crystal; system; theory; remark; result
V_O + N near the interface of a-HfO2 on a-InGaZn4O7; 0.2 Å from interface 1 on the amorphous HfO2 side; HSE06; "one site in one model; a metastable level; the glass itself may hold the carrier; this method missed its lab check"; (0/-1) charge transition level above the VBM of amorphous InGaZn4O7 1.90 eV
oxygen vacancy near the a-Al2O3/a-InGaZn4O7 interface; 0.1 Å from interface 1 on the amorphous Al2O3 side; HSE06; "one site in one model; a metastable level; this method missed its lab check"; (+1/0) charge transition level above the VBM of amorphous InGaZn4O7 2.24 eV